La$_5$Y$_3$S$_8$ (R$\bar{3}$m, #166), Sr-on-La substitution (SrLa) (site 1 of 3), 1/10 substitution / PBEsol / calculated E$_{gap}$ (HOMO-LUMO) 0.000 eV
Si$_4$C (C2, #5), neutral C-site vacancy (VC), 40-atom simulation cell / rSCAN / calculated E$_{gap}$ (HOMO-LUMO) 0.061 eV
Ba$_2$UCu$_2$S$_5$ (C2/m, #12) / HSE06 / calculated E$_{gap}$ (HOMO-LUMO) 1.440 eV / maximum site-projected spin moment 1.875 μ_B
InGa7Se5S3 (P3m1), neutral Ga interstitial, 48-atom cell / r²SCAN+D3(BJ)-ATM / calculated E$_{gap}$ (HOMO-LUMO) 0.000 eV
CaAuP (P6$_3$/mmc, #194), Sn-on-P substitution (SnP), 1/8 substitution / WC / calculated E$_{gap}$ (HOMO-LUMO) 0.000 eV
C40 chromium disilicide (P6$_2$22, #180), Y-on-Cr substitution (YCr), 16.7% Y doping / TASK / calculated E$_{gap}$ (HOMO-LUMO) 0.000 eV
orthorhombic silicon diselenide (Ibam, #72), Pd-on-Si substitution (PdSi), 1/16 substitution / HISS / calculated E$_{gap}$ (HOMO-LUMO) 1.502 eV
Ga$_5$AlN$_5$As (P3m1, #156), Zn-on-Ga substitution (ZnGa) (site 1 of 5), 1/20 substitution / LDA / calculated E$_{gap}$ (HOMO-LUMO) 0.000 eV
Ga$_4$B$_2$As$_5$Sb (P3m1, #156) / optB88-vdW / calculated E$_{gap}$ (HOMO-LUMO) 0.000 eV
Rb2PdHg2Cl8 (C2/m), neutral Hg-on-Rb antisite, 26-atom cell / rMS-RPBEl / calculated E$_{gap}$ (HOMO-LUMO) 0.294 eV
GeSi$_7$ (Cm, #8), Mg-on-Si substitution (MgSi) (site 3 of 7), 7.14% Mg doping / vdW-DF-C09 / calculated E$_{gap}$ (HOMO-LUMO) 0.000 eV
Mg$_2$Hg$_3$Zn$_2$SbTe$_6$ (P1, #1), pair arrangement: intermediate / HSE06 / calculated E$_{gap}$ (HOMO-LUMO) 0.000 eV